Computed values

Compound	Symmetry	Method	Result
SnSi3O8	C2	PBE	density 2.796 g/cm³; mean distance to the nearest neighbour 1.657 Å; lattice constant a 7.332 Å; lattice constant b 7.303 Å; lattice constant c 7.342 Å; β of the conventional cell 90.44 °
ordered Ge0.1Si0.9	Cm	PBE	density 2.596 g/cm³; mean distance to the nearest neighbour 2.374 Å; lattice constant a 12.90 Å; lattice constant b 3.891 Å; lattice constant c 9.528 Å; β of the conventional cell 119.5 °
ordered Sc0.75Al0.25N	Pm-3m	PBE	density 4.144 g/cm³; mean distance to the nearest neighbour 2.218 Å; lattice constant a 4.436 Å; mean distance from the Al site to its 6 nearest neighbours 2.218 Å
YSc2Al3N6	Cm	PBEsol	density 4.592 g/cm³; mean distance to the nearest neighbour 2.091 Å; lattice constant a 15.91 Å; lattice constant b 3.077 Å; lattice constant c 5.380 Å; β of the conventional cell 109.3 °